Calculated properties

| formula | symmetry | functional | K0 [GPa] |
|---|---|---|---|
| Gd₃GaO₆ | Cmc2₁, orthorhombic | r2SCAN | 145 |